1. Ta₄SiC₂ [Cmcm]: phonons alone in r²SCAN, at 300 K mean free path of conduction electrons at room temperature with the r2SCAN meta-GGA 4.4 nm
2. ZnTiV(PO4)3 [R3c]: r²SCAN+U atomic volume 12 A^3/atom
3. Y3CBi [Cmmm], (130) surface: r²SCAN+rVV10 electron work function 2.8 eV
4. RhMnGe₄ [I4/mcm], (211) surface: r2SCAN surface energy per unit area 0.8 J m⁻²